Relaxed structures from a DFT study of an adlayer of acac on Ir(100)

They can include metastable forms and reference structures, such as a clean host or a free molecule. Learned potentials proposed many of the starting structures, and made any amorphous part.

A slab (C5H7Ir80O2), relaxed in rev-vdW-DF2 with the first 48 atoms held:
94
Lattice="10.9144 0 0 0 10.9144 0 0 0 27.5" pbc="T T F"
Ir 0 0 6
Ir 2.729 0 6
Ir 5.457 0 6
Ir 8.186 0 6
Ir 0 2.729 6
Ir 2.729 2.729 6
Ir 5.457 2.729 6
Ir 8.186 2.729 6
Ir 0 5.457 6
Ir 2.729 5.457 6
Ir 5.457 5.457 6
Ir 8.186 5.457 6
Ir 0 8.186 6
Ir 2.729 8.186 6
Ir 5.457 8.186 6
Ir 8.186 8.186 6
Ir 1.364 1.364 7.929
Ir 4.093 1.364 7.929
Ir 6.822 1.364 7.929
Ir 9.55 1.364 7.929
Ir 1.364 4.093 7.929
Ir 4.093 4.093 7.929
Ir 6.822 4.093 7.929
Ir 9.55 4.093 7.929
Ir 1.364 6.822 7.929
Ir 4.093 6.822 7.929
Ir 6.822 6.822 7.929
Ir 9.55 6.822 7.929
Ir 1.364 9.55 7.929
Ir 4.093 9.55 7.929
Ir 6.822 9.55 7.929
Ir 9.55 9.55 7.929
Ir 0 0 9.859
Ir 2.729 0 9.859
Ir 5.457 0 9.859
Ir 8.186 0 9.859
Ir 0 2.729 9.859
Ir 2.729 2.729 9.859
Ir 5.457 2.729 9.859
Ir 8.186 2.729 9.859
Ir 0 5.457 9.859
Ir 2.729 5.457 9.859
Ir 5.457 5.457 9.859
Ir 8.186 5.457 9.859
Ir 0 8.186 9.859
Ir 2.729 8.186 9.859
Ir 5.457 8.186 9.859
Ir 8.186 8.186 9.859
Ir 9.54 1.347 11.832
Ir 1.364 1.37 11.807
Ir 4.101 1.351 11.83
Ir 6.822 1.359 11.823
Ir 1.371 4.093 11.81
Ir 4.086 4.093 11.807
Ir 6.819 4.093 11.796
Ir 9.563 4.093 11.793
Ir 1.364 6.816 11.807
Ir 4.1 6.835 11.829
Ir 6.822 6.827 11.822
Ir 9.54 6.839 11.832
Ir 1.356 9.55 11.802
Ir 4.083 9.55 11.825
Ir 6.813 9.55 11.834
Ir 9.519 9.55 11.864
Ir 0.027 0.003 13.64
Ir 2.706 0.003 13.636
Ir 0.004 2.734 13.632
Ir 2.729 2.73 13.637
Ir 5.457 2.751 13.628
Ir 8.195 2.764 13.624
Ir 5.457 5.435 13.628
Ir 8.195 5.422 13.624
Ir 0.004 5.452 13.632
Ir 2.729 5.456 13.637
Ir 0.027 8.183 13.64
Ir 2.706 8.183 13.636
Ir 5.44 0.048 13.727
Ir 8.211 0.04 13.718
Ir 5.441 8.137 13.727
Ir 8.211 8.146 13.718
O 7.635 8.19 15.632
C 5.6 9.549 15.627
O 7.634 10.909 15.632
C 6.285 8.236 15.715
C 6.284 10.862 15.717
H 4.603 9.548 16.071
H 6.053 1.96 16.431
H 6.053 6.223 16.425
H 4.623 0.922 16.725
C 5.72 0.946 16.704
C 5.72 7.236 16.701
H 4.622 7.259 16.717
H 6.113 0.713 17.709
H 6.11 7.467 17.707

A slab (C5H7Ir80O2), relaxed in rev-vdW-DF2 with the first 48 atoms held:
94
Lattice="10.9144 0 0 0 10.9144 0 0 0 27.5" pbc="T T F"
Ir 0 0 6
Ir 2.729 0 6
Ir 5.457 0 6
Ir 8.186 0 6
Ir 0 2.729 6
Ir 2.729 2.729 6
Ir 5.457 2.729 6
Ir 8.186 2.729 6
Ir 0 5.457 6
Ir 2.729 5.457 6
Ir 5.457 5.457 6
Ir 8.186 5.457 6
Ir 0 8.186 6
Ir 2.729 8.186 6
Ir 5.457 8.186 6
Ir 8.186 8.186 6
Ir 1.364 1.364 7.929
Ir 4.093 1.364 7.929
Ir 6.822 1.364 7.929
Ir 9.55 1.364 7.929
Ir 1.364 4.093 7.929
Ir 4.093 4.093 7.929
Ir 6.822 4.093 7.929
Ir 9.55 4.093 7.929
Ir 1.364 6.822 7.929
Ir 4.093 6.822 7.929
Ir 6.822 6.822 7.929
Ir 9.55 6.822 7.929
Ir 1.364 9.55 7.929
Ir 4.093 9.55 7.929
Ir 6.822 9.55 7.929
Ir 9.55 9.55 7.929
Ir 0 0 9.859
Ir 2.729 0 9.859
Ir 5.457 0 9.859
Ir 8.186 0 9.859
Ir 0 2.729 9.859
Ir 2.729 2.729 9.859
Ir 5.457 2.729 9.859
Ir 8.186 2.729 9.859
Ir 0 5.457 9.859
Ir 2.729 5.457 9.859
Ir 5.457 5.457 9.859
Ir 8.186 5.457 9.859
Ir 0 8.186 9.859
Ir 2.729 8.186 9.859
Ir 5.457 8.186 9.859
Ir 8.186 8.186 9.859
Ir 1.364 1.367 11.796
Ir 4.098 1.364 11.822
Ir 6.822 1.373 11.834
Ir 9.545 1.364 11.823
Ir 1.364 4.1 11.807
Ir 4.106 4.086 11.829
Ir 6.822 4.102 11.825
Ir 9.537 4.085 11.83
Ir 1.364 6.815 11.81
Ir 4.088 6.822 11.807
Ir 6.822 6.83 11.802
Ir 9.556 6.822 11.807
Ir 1.364 9.537 11.793
Ir 4.111 9.56 11.832
Ir 9.532 9.56 11.832
Ir 6.822 9.582 11.864
Ir 0.023 2.729 13.628
Ir 2.707 2.729 13.628
Ir 0.001 5.457 13.637
Ir 2.728 5.457 13.637
Ir 5.454 5.48 13.636
Ir 8.189 5.48 13.636
Ir 0.005 8.182 13.632
Ir 2.724 8.182 13.632
Ir 5.454 8.159 13.64
Ir 8.189 8.159 13.64
Ir 0.035 10.905 13.624
Ir 2.693 10.905 13.624
Ir 5.41 2.746 13.727
Ir 8.235 2.745 13.729
Ir 5.418 10.89 13.718
Ir 8.226 10.889 13.718
O 8.181 0.548 15.632
O 5.462 0.552 15.632
C 6.825 2.585 15.627
C 5.51 1.903 15.715
C 8.136 1.899 15.717
H 6.826 3.583 16.07
H 3.5 2.133 16.434
H 10.149 2.125 16.432
C 4.513 2.468 16.704
C 9.136 2.46 16.705
H 4.536 3.565 16.723
H 9.115 3.557 16.726
H 4.75 2.077 17.709
H 8.902 2.068 17.71

A slab (C5H7Ir80O2), relaxed in rev-vdW-DF2 with the first 48 atoms held:
94
Lattice="10.9144 0 0 0 10.9144 0 0 0 27.5" pbc="T T F"
Ir 0 0 6
Ir 2.729 0 6
Ir 5.457 0 6
Ir 8.186 0 6
Ir 0 2.729 6
Ir 2.729 2.729 6
Ir 5.457 2.729 6
Ir 8.186 2.729 6
Ir 0 5.457 6
Ir 2.729 5.457 6
Ir 5.457 5.457 6
Ir 8.186 5.457 6
Ir 0 8.186 6
Ir 2.729 8.186 6
Ir 5.457 8.186 6
Ir 8.186 8.186 6
Ir 1.364 1.364 7.929
Ir 4.093 1.364 7.929
Ir 6.822 1.364 7.929
Ir 9.55 1.364 7.929
Ir 1.364 4.093 7.929
Ir 4.093 4.093 7.929
Ir 6.822 4.093 7.929
Ir 9.55 4.093 7.929
Ir 1.364 6.822 7.929
Ir 4.093 6.822 7.929
Ir 6.822 6.822 7.929
Ir 9.55 6.822 7.929
Ir 1.364 9.55 7.929
Ir 4.093 9.55 7.929
Ir 6.822 9.55 7.929
Ir 9.55 9.55 7.929
Ir 0 0 9.859
Ir 2.729 0 9.859
Ir 5.457 0 9.859
Ir 8.186 0 9.859
Ir 0 2.729 9.859
Ir 2.729 2.729 9.859
Ir 5.457 2.729 9.859
Ir 8.186 2.729 9.859
Ir 0 5.457 9.859
Ir 2.729 5.457 9.859
Ir 5.457 5.457 9.859
Ir 8.186 5.457 9.859
Ir 0 8.186 9.859
Ir 2.729 8.186 9.859
Ir 5.457 8.186 9.859
Ir 8.186 8.186 9.859
Ir 6.801 1.349 11.836
Ir 1.383 1.358 11.84
Ir 4.092 1.362 11.831
Ir 9.548 1.365 11.803
Ir 1.367 4.094 11.813
Ir 4.097 4.099 11.811
Ir 6.81 4.071 11.831
Ir 9.548 4.097 11.807
Ir 1.375 6.846 11.824
Ir 4.095 6.83 11.803
Ir 6.829 6.814 11.803
Ir 9.558 6.817 11.807
Ir 6.832 9.542 11.805
Ir 1.372 9.562 11.836
Ir 4.088 9.558 11.842
Ir 9.559 9.551 11.806
Ir 10.897 0.002 13.644
Ir 8.201 2.725 13.636
Ir 10.883 2.738 13.633
Ir 2.731 5.47 13.625
Ir 5.462 5.46 13.63
Ir 8.189 5.459 13.635
Ir 10.909 5.463 13.636
Ir 5.49 8.155 13.623
Ir 8.199 8.181 13.63
Ir 10.903 8.188 13.637
Ir 8.209 10.904 13.635
Ir 5.515 2.732 13.705
Ir 2.642 2.809 13.669
Ir 2.737 8.101 13.698
Ir 5.516 10.889 13.717
Ir 2.685 0.151 13.824
O 4.016 2.451 15.229
O 3.117 9.495 15.261
C 3.596 1.136 15.544
C 4.769 0.196 15.694
C 4.393 9.718 15.691
H 5.568 0.504 16.386
H 4.731 7.688 16.37
H 1.831 1.901 16.535
C 2.648 1.194 16.732
C 4.961 8.722 16.658
H 6.047 8.842 16.754
H 2.216 0.206 16.938
H 3.208 1.535 17.62
H 4.497 8.918 17.644

A slab (C10H14Ir80O4), relaxed in rev-vdW-DF2 with the first 48 atoms held:
108
Lattice="10.9144 0 0 0 10.9144 0 0 0 27.5" pbc="T T F"
Ir 0 0 6
Ir 2.729 0 6
Ir 5.457 0 6
Ir 8.186 0 6
Ir 0 2.729 6
Ir 2.729 2.729 6
Ir 5.457 2.729 6
Ir 8.186 2.729 6
Ir 0 5.457 6
Ir 2.729 5.457 6
Ir 5.457 5.457 6
Ir 8.186 5.457 6
Ir 0 8.186 6
Ir 2.729 8.186 6
Ir 5.457 8.186 6
Ir 8.186 8.186 6
Ir 1.364 1.364 7.929
Ir 4.093 1.364 7.929
Ir 6.822 1.364 7.929
Ir 9.55 1.364 7.929
Ir 1.364 4.093 7.929
Ir 4.093 4.093 7.929
Ir 6.822 4.093 7.929
Ir 9.55 4.093 7.929
Ir 1.364 6.822 7.929
Ir 4.093 6.822 7.929
Ir 6.822 6.822 7.929
Ir 9.55 6.822 7.929
Ir 1.364 9.55 7.929
Ir 4.093 9.55 7.929
Ir 6.822 9.55 7.929
Ir 9.55 9.55 7.929
Ir 0 0 9.859
Ir 2.729 0 9.859
Ir 5.457 0 9.859
Ir 8.186 0 9.859
Ir 0 2.729 9.859
Ir 2.729 2.729 9.859
Ir 5.457 2.729 9.859
Ir 8.186 2.729 9.859
Ir 0 5.457 9.859
Ir 2.729 5.457 9.859
Ir 5.457 5.457 9.859
Ir 8.186 5.457 9.859
Ir 0 8.186 9.859
Ir 2.729 8.186 9.859
Ir 5.457 8.186 9.859
Ir 8.186 8.186 9.859
Ir 1.366 1.366 11.815
Ir 4.092 1.393 11.838
Ir 6.823 1.366 11.814
Ir 9.549 1.393 11.839
Ir 1.352 4.093 11.82
Ir 6.809 4.093 11.82
Ir 1.366 6.82 11.814
Ir 4.092 6.793 11.839
Ir 6.823 6.82 11.814
Ir 9.549 6.793 11.838
Ir 1.368 9.551 11.788
Ir 4.098 9.55 11.779
Ir 6.825 9.55 11.788
Ir 9.555 9.551 11.779
Ir 4.054 4.093 11.852
Ir 9.511 4.093 11.852
Ir 0.003 8.214 13.621
Ir 2.739 8.224 13.62
Ir 5.46 8.214 13.621
Ir 8.196 8.224 13.62
Ir 0.003 10.887 13.622
Ir 2.739 10.877 13.621
Ir 5.46 10.887 13.621
Ir 8.196 10.877 13.621
Ir 0.011 2.681 13.722
Ir 2.729 2.687 13.706
Ir 5.469 2.681 13.721
Ir 8.186 2.687 13.706
Ir 0.012 5.505 13.72
Ir 2.729 5.499 13.706
Ir 5.469 5.505 13.72
Ir 8.186 5.5 13.706
O 2.193 2.736 15.643
O 7.651 2.737 15.643
C 0.151 4.093 15.626
C 5.608 4.095 15.626
O 2.193 5.451 15.643
O 7.65 5.452 15.644
C 0.836 2.781 15.714
C 6.293 2.782 15.714
C 0.836 5.406 15.713
C 6.293 5.407 15.714
H 4.602 4.094 16.057
H 10.06 4.093 16.057
H 0.587 0.765 16.415
H 6.048 0.767 16.417
H 0.588 7.423 16.411
H 6.043 7.424 16.411
C 0.255 1.779 16.688
H 4.614 1.812 16.689
C 5.712 1.781 16.688
H 10.071 1.813 16.691
C 0.252 6.41 16.684
H 4.611 6.377 16.682
C 5.709 6.41 16.684
H 10.069 6.378 16.681
H 0.631 2.008 17.701
H 6.086 2.011 17.702
H 0.622 6.181 17.7
H 6.08 6.183 17.7

A slab (C10H14Ir80O4), relaxed in rev-vdW-DF2 with the first 48 atoms held:
108
Lattice="10.9144 0 0 0 10.9144 0 0 0 27.5" pbc="T T F"
Ir 0 0 6
Ir 2.729 0 6
Ir 5.457 0 6
Ir 8.186 0 6
Ir 0 2.729 6
Ir 2.729 2.729 6
Ir 5.457 2.729 6
Ir 8.186 2.729 6
Ir 0 5.457 6
Ir 2.729 5.457 6
Ir 5.457 5.457 6
Ir 8.186 5.457 6
Ir 0 8.186 6
Ir 2.729 8.186 6
Ir 5.457 8.186 6
Ir 8.186 8.186 6
Ir 1.364 1.364 7.929
Ir 4.093 1.364 7.929
Ir 6.822 1.364 7.929
Ir 9.55 1.364 7.929
Ir 1.364 4.093 7.929
Ir 4.093 4.093 7.929
Ir 6.822 4.093 7.929
Ir 9.55 4.093 7.929
Ir 1.364 6.822 7.929
Ir 4.093 6.822 7.929
Ir 6.822 6.822 7.929
Ir 9.55 6.822 7.929
Ir 1.364 9.55 7.929
Ir 4.093 9.55 7.929
Ir 6.822 9.55 7.929
Ir 9.55 9.55 7.929
Ir 0 0 9.859
Ir 2.729 0 9.859
Ir 5.457 0 9.859
Ir 8.186 0 9.859
Ir 0 2.729 9.859
Ir 2.729 2.729 9.859
Ir 5.457 2.729 9.859
Ir 8.186 2.729 9.859
Ir 0 5.457 9.859
Ir 2.729 5.457 9.859
Ir 5.457 5.457 9.859
Ir 8.186 5.457 9.859
Ir 0 8.186 9.859
Ir 2.729 8.186 9.859
Ir 5.457 8.186 9.859
Ir 8.186 8.186 9.859
Ir 4.077 1.346 11.818
Ir 9.563 1.347 11.828
Ir 6.834 1.386 11.804
Ir 1.357 4.087 11.807
Ir 4.099 4.089 11.785
Ir 6.828 4.098 11.815
Ir 9.546 4.087 11.82
Ir 1.351 6.804 11.828
Ir 4.08 6.843 11.804
Ir 6.838 6.803 11.818
Ir 1.368 9.544 11.82
Ir 6.815 9.547 11.785
Ir 9.557 9.544 11.807
Ir 4.086 9.555 11.815
Ir 1.354 1.341 11.865
Ir 9.561 6.798 11.865
Ir 5.491 0.008 13.62
Ir 5.439 2.734 13.62
Ir 2.755 2.754 13.627
Ir 2.767 5.444 13.619
Ir 5.423 5.465 13.62
Ir 5.476 8.191 13.62
Ir 8.16 8.211 13.627
Ir 8.147 10.901 13.618
Ir 2.766 0.024 13.715
Ir 10.873 -0.001 13.705
Ir 0.049 2.742 13.718
Ir 8.141 2.719 13.72
Ir 0.042 5.456 13.705
Ir 8.148 5.482 13.714
Ir 2.774 8.176 13.72
Ir 10.866 8.199 13.718
C 9.563 2.878 15.628
O 0.006 4.922 15.645
O 8.193 4.908 15.634
C 1.349 8.335 15.628
O 2.722 10.363 15.634
O 10.908 10.38 15.645
C 8.245 3.553 15.709
C 10.874 3.565 15.714
C 0.039 9.022 15.714
C 2.669 9.009 15.708
H 9.572 1.875 16.062
H 1.34 7.332 16.062
H 1.982 3.318 16.395
H 6.235 3.318 16.43
H 4.681 8.762 16.419
H 8.932 8.781 16.4
H 0.95 1.878 16.665
H 7.27 1.884 16.701
C 0.972 2.977 16.674
C 7.249 2.981 16.696
H 3.635 7.339 16.707
H 9.96 7.337 16.663
C 3.666 8.436 16.693
C 9.942 8.435 16.675
H 0.751 3.34 17.693
H 7.489 3.359 17.706
H 3.435 8.823 17.701
H 10.167 8.795 17.695

A slab (C10H14Ir80O4), relaxed in rev-vdW-DF2 with the first 48 atoms held:
108
Lattice="10.9144 0 0 0 10.9144 0 0 0 27.5" pbc="T T F"
Ir 0 0 6
Ir 2.729 0 6
Ir 5.457 0 6
Ir 8.186 0 6
Ir 0 2.729 6
Ir 2.729 2.729 6
Ir 5.457 2.729 6
Ir 8.186 2.729 6
Ir 0 5.457 6
Ir 2.729 5.457 6
Ir 5.457 5.457 6
Ir 8.186 5.457 6
Ir 0 8.186 6
Ir 2.729 8.186 6
Ir 5.457 8.186 6
Ir 8.186 8.186 6
Ir 1.364 1.364 7.929
Ir 4.093 1.364 7.929
Ir 6.822 1.364 7.929
Ir 9.55 1.364 7.929
Ir 1.364 4.093 7.929
Ir 4.093 4.093 7.929
Ir 6.822 4.093 7.929
Ir 9.55 4.093 7.929
Ir 1.364 6.822 7.929
Ir 4.093 6.822 7.929
Ir 6.822 6.822 7.929
Ir 9.55 6.822 7.929
Ir 1.364 9.55 7.929
Ir 4.093 9.55 7.929
Ir 6.822 9.55 7.929
Ir 9.55 9.55 7.929
Ir 0 0 9.859
Ir 2.729 0 9.859
Ir 5.457 0 9.859
Ir 8.186 0 9.859
Ir 0 2.729 9.859
Ir 2.729 2.729 9.859
Ir 5.457 2.729 9.859
Ir 8.186 2.729 9.859
Ir 0 5.457 9.859
Ir 2.729 5.457 9.859
Ir 5.457 5.457 9.859
Ir 8.186 5.457 9.859
Ir 0 8.186 9.859
Ir 2.729 8.186 9.859
Ir 5.457 8.186 9.859
Ir 8.186 8.186 9.859
Ir 1.365 1.376 11.809
Ir 4.091 1.368 11.839
Ir 6.822 1.352 11.809
Ir 9.548 1.361 11.839
Ir 1.362 4.093 11.823
Ir 4.054 4.093 11.847
Ir 6.812 4.093 11.779
Ir 9.556 4.093 11.797
Ir 1.365 6.81 11.809
Ir 4.091 6.818 11.839
Ir 6.823 6.833 11.809
Ir 9.549 6.825 11.839
Ir 1.355 9.55 11.778
Ir 4.098 9.55 11.797
Ir 6.819 9.55 11.823
Ir 9.511 9.55 11.847
Ir 5.486 2.751 13.627
Ir 8.173 2.763 13.619
Ir 5.486 5.435 13.627
Ir 8.173 5.422 13.619
Ir 0.029 8.208 13.627
Ir 2.716 8.221 13.618
Ir 0.029 10.892 13.627
Ir 2.716 10.88 13.619
Ir 5.447 0.043 13.718
Ir 8.21 0.04 13.713
Ir 2.753 2.689 13.713
Ir 10.905 2.685 13.717
Ir 2.753 5.497 13.713
Ir 10.905 5.501 13.718
Ir 5.448 8.142 13.717
Ir 8.21 8.146 13.713
O 7.637 0.002 15.636
O 2.179 2.726 15.636
C 0.148 4.094 15.626
O 2.18 5.461 15.636
O 7.637 8.183 15.636
C 5.606 9.549 15.626
C 0.826 2.778 15.709
C 0.827 5.409 15.709
C 6.284 8.234 15.708
C 6.284 10.865 15.709
H 10.061 4.094 16.062
H 4.604 9.549 16.063
H 0.593 0.763 16.413
H 6.052 1.966 16.416
H 6.048 6.217 16.409
H 0.591 7.426 16.41
H 4.606 0.946 16.675
C 5.704 0.955 16.683
C 0.246 1.773 16.682
H 10.062 1.782 16.674
C 0.247 6.415 16.682
H 10.063 6.404 16.677
H 4.606 7.24 16.675
C 5.704 7.228 16.681
H 6.067 0.72 17.7
H 0.609 2.007 17.698
H 0.613 6.184 17.698
H 6.07 7.459 17.697

A slab (C10H14Ir80O4), relaxed in rev-vdW-DF2 with the first 48 atoms held:
108
Lattice="10.9144 0 0 0 10.9144 0 0 0 27.5" pbc="T T F"
Ir 0 0 6
Ir 2.729 0 6
Ir 5.457 0 6
Ir 8.186 0 6
Ir 0 2.729 6
Ir 2.729 2.729 6
Ir 5.457 2.729 6
Ir 8.186 2.729 6
Ir 0 5.457 6
Ir 2.729 5.457 6
Ir 5.457 5.457 6
Ir 8.186 5.457 6
Ir 0 8.186 6
Ir 2.729 8.186 6
Ir 5.457 8.186 6
Ir 8.186 8.186 6
Ir 1.364 1.364 7.929
Ir 4.093 1.364 7.929
Ir 6.822 1.364 7.929
Ir 9.55 1.364 7.929
Ir 1.364 4.093 7.929
Ir 4.093 4.093 7.929
Ir 6.822 4.093 7.929
Ir 9.55 4.093 7.929
Ir 1.364 6.822 7.929
Ir 4.093 6.822 7.929
Ir 6.822 6.822 7.929
Ir 9.55 6.822 7.929
Ir 1.364 9.55 7.929
Ir 4.093 9.55 7.929
Ir 6.822 9.55 7.929
Ir 9.55 9.55 7.929
Ir 0 0 9.859
Ir 2.729 0 9.859
Ir 5.457 0 9.859
Ir 8.186 0 9.859
Ir 0 2.729 9.859
Ir 2.729 2.729 9.859
Ir 5.457 2.729 9.859
Ir 8.186 2.729 9.859
Ir 0 5.457 9.859
Ir 2.729 5.457 9.859
Ir 5.457 5.457 9.859
Ir 8.186 5.457 9.859
Ir 0 8.186 9.859
Ir 2.729 8.186 9.859
Ir 5.457 8.186 9.859
Ir 8.186 8.186 9.859
Ir 4.093 1.347 11.809
Ir 1.352 1.374 11.828
Ir 6.834 1.374 11.828
Ir 9.55 1.391 11.837
Ir 1.377 4.083 11.828
Ir 4.093 4.067 11.838
Ir 6.809 4.083 11.828
Ir 9.55 4.11 11.809
Ir 1.345 6.815 11.816
Ir 4.093 6.823 11.793
Ir 6.841 6.815 11.816
Ir 9.55 6.83 11.821
Ir 4.093 9.542 11.821
Ir 9.55 9.549 11.793
Ir 1.384 9.557 11.816
Ir 6.802 9.557 11.816
Ir 2.748 5.484 13.626
Ir 5.438 5.484 13.625
Ir 0.001 8.208 13.633
Ir 2.727 8.164 13.633
Ir 5.458 8.164 13.633
Ir 8.185 8.208 13.633
Ir 8.206 10.888 13.626
Ir 10.895 10.888 13.626
Ir 0.001 2.713 13.694
Ir 2.727 2.744 13.694
Ir 5.458 2.744 13.693
Ir 8.185 2.713 13.693
Ir 0.048 5.474 13.726
Ir 8.138 5.474 13.725
Ir 2.681 10.897 13.725
Ir 5.505 10.898 13.726
C 4.094 0.147 15.618
O 2.764 2.196 15.612
O 5.421 2.198 15.612
O 8.222 3.26 15.612
O 10.878 3.261 15.612
C 9.549 5.31 15.618
C 2.786 0.845 15.704
C 5.4 0.846 15.704
C 8.243 4.611 15.704
C 10.856 4.612 15.705
H 9.549 6.305 16.07
H 4.094 10.067 16.07
H 0.776 0.672 16.441
H 7.411 0.676 16.442
H 1.952 4.784 16.446
H 6.231 4.783 16.439
C 1.781 0.309 16.702
C 6.405 0.312 16.703
C 0.945 5.147 16.705
C 7.236 5.147 16.701
H 0.947 6.245 16.724
H 7.233 6.245 16.718
H 1.779 10.125 16.719
H 6.409 10.129 16.721
H 2.037 0.693 17.705
H 6.149 0.697 17.706
H 0.688 4.761 17.707
H 7.491 4.762 17.704

A slab (C15H21Ir80O6), relaxed in rev-vdW-DF2 with the first 48 atoms held:
122
Lattice="10.9144 0 0 0 10.9144 0 0 0 27.5" pbc="T T F"
Ir 0 0 6
Ir 2.729 0 6
Ir 5.457 0 6
Ir 8.186 0 6
Ir 0 2.729 6
Ir 2.729 2.729 6
Ir 5.457 2.729 6
Ir 8.186 2.729 6
Ir 0 5.457 6
Ir 2.729 5.457 6
Ir 5.457 5.457 6
Ir 8.186 5.457 6
Ir 0 8.186 6
Ir 2.729 8.186 6
Ir 5.457 8.186 6
Ir 8.186 8.186 6
Ir 1.364 1.364 7.929
Ir 4.093 1.364 7.929
Ir 6.822 1.364 7.929
Ir 9.55 1.364 7.929
Ir 1.364 4.093 7.929
Ir 4.093 4.093 7.929
Ir 6.822 4.093 7.929
Ir 9.55 4.093 7.929
Ir 1.364 6.822 7.929
Ir 4.093 6.822 7.929
Ir 6.822 6.822 7.929
Ir 9.55 6.822 7.929
Ir 1.364 9.55 7.929
Ir 4.093 9.55 7.929
Ir 6.822 9.55 7.929
Ir 9.55 9.55 7.929
Ir 0 0 9.859
Ir 2.729 0 9.859
Ir 5.457 0 9.859
Ir 8.186 0 9.859
Ir 0 2.729 9.859
Ir 2.729 2.729 9.859
Ir 5.457 2.729 9.859
Ir 8.186 2.729 9.859
Ir 0 5.457 9.859
Ir 2.729 5.457 9.859
Ir 5.457 5.457 9.859
Ir 8.186 5.457 9.859
Ir 0 8.186 9.859
Ir 2.729 8.186 9.859
Ir 5.457 8.186 9.859
Ir 8.186 8.186 9.859
Ir 4.083 1.338 11.848
Ir 1.375 1.351 11.815
Ir 6.802 1.359 11.816
Ir 9.531 1.392 11.796
Ir 1.381 4.106 11.806
Ir 4.075 4.066 11.834
Ir 6.845 4.086 11.828
Ir 9.553 4.103 11.803
Ir 1.392 6.814 11.838
Ir 4.088 6.818 11.809
Ir 6.802 6.842 11.82
Ir 9.533 6.798 11.819
Ir 1.36 9.543 11.808
Ir 4.097 9.549 11.812
Ir 9.553 9.549 11.79
Ir 6.83 9.569 11.825
Ir 0.013 2.768 13.612
Ir 5.444 5.486 13.623
Ir 10.909 5.476 13.631
Ir 8.208 8.182 13.625
Ir 10.898 8.188 13.628
Ir 5.471 0.041 13.693
Ir 10.876 0.047 13.687
Ir 2.732 2.712 13.696
Ir 8.213 2.688 13.718
Ir 5.486 2.796 13.702
Ir 2.711 5.456 13.717
Ir 8.183 5.508 13.707
Ir 2.688 8.191 13.706
Ir 8.2 10.834 13.664
Ir 2.682 10.899 13.694
Ir 5.506 8.208 13.752
O 8.732 1.16 15.264
O 7.658 4.011 15.272
C 10.134 0.924 15.502
C 6.271 3.689 15.504
C 10.809 2.308 15.641
C 4.178 8.392 15.631
O 2.692 10.34 15.633
O 5.429 10.49 15.636
C 5.532 5.03 15.66
C 2.812 8.984 15.685
C 5.443 9.138 15.728
O 2.323 2.425 15.774
O 3.111 5.173 15.794
H 4.222 7.408 16.097
H 10.1 2.969 16.179
H 6.226 5.7 16.204
C 1.204 2.393 16.339
H 6.778 1.797 16.429
C 4.226 5.073 16.367
H 0.827 8.538 16.398
H 7.471 9.032 16.416
H 9.752 9.953 16.482
C 6.176 2.688 16.645
H 2.005 7.243 16.7
C 1.869 8.332 16.68
C 6.481 8.659 16.72
C 10.254 10.907 16.694
H 5.133 2.363 16.786
H 6.528 7.564 16.782
H 0.398 10.709 16.913
H 9.774 0.453 17.578
H 6.554 3.146 17.58
H 2.057 8.747 17.689
H 6.239 9.073 17.716
C 1.212 2.567 17.831
C 4.207 5.092 17.87
H 0.985 3.628 18.041
H 2.201 2.327 18.241
H 3.187 5.252 18.241
H 4.868 5.891 18.243
H 0.433 1.966 18.315
H 4.604 4.146 18.266
